Simulation summary

Formula, Method, Remark, Eb of the adatom relative to the free atom (negative = bound) [eV]
single adatom of Cu on Ta(110) with one quarter of its top-layer sites taken by Bi, r2SCAN+rVV10, "this method missed its lab check on metal adatoms; the adatom is metastable, as it's lower once it enters or rearranges the surface; probably depends on the cell's size; the added element's arrangement is assumed", -3.694